First-principles data

ZnInGaO4 (space group R3m), interstitial Al, ordered model, charge +3, no free-carrier scattering, 1e20 defects/cm³, averaged over directions by PBEsol (partly with r²SCAN force constants) + T-matrix and Boltzmann transport (remark: the same calculation in r2SCAN missed its lab check on dopants that give free carriers; the defect's scattering is probably a little low; the real, disordered material conducts heat much less well) -> κph at T = 200 K 20.7 W/mK, κph at T = 400 K 10.9 W/mK, κph at T = 600 K 7.62 W/mK
ZnTe, Fe_Zn, neutral charge state, spin moment 4 μB, defect density 1×10²⁰ cm⁻³ by r²SCAN + T-matrix and Boltzmann transport (remark: this method missed its lab check; leaves out scattering by the defect's spin or reorientation) -> κph at T = 200 K 26.7 W/mK, κph at T = 400 K 12.2 W/mK, κph at T = 600 K 7.42 W/mK
zinc-blende InP (space group F-43m), K on In's site, charge -2, K relaxed off the site, no free-carrier scattering, 1e20 defects/cm³ by r²SCAN + T-matrix and Boltzmann transport (remark: this method missed its lab check on dopants that give free carriers; the defect's scattering is probably a little low) -> κph at T = 200 K 21.3 W/mK, κph at T = 400 K 13.0 W/mK, κph at T = 600 K 9.43 W/mK